Computed values

Formula; Symmetry; Case; Functional; Volume [Å³/atom]
orthorhombic ThTeF₂; #59; uniaxially strained by -0.8% along [001]; PET-OMat-S (machine-learned potential); 19.7